Simulation summary

r2SCAN+rVV10 gives a single titanium adatom at the B-type step edge, with its triangular microfacet, on aluminum (111) (remark: this method missed its lab check on barriers; the adatom is metastable, as it's lower once it enters or rearranges the surface; functionals disagree on its spin) an energy barrier for hops parallel to the step, at its lower edge of 0.243 eV, an energy barrier for an adatom at the upper step edge to hop down to the lower terrace of 0.659 eV and an Ea for step descent by exchange (initial state at the upper step edge) of 0.028 eV.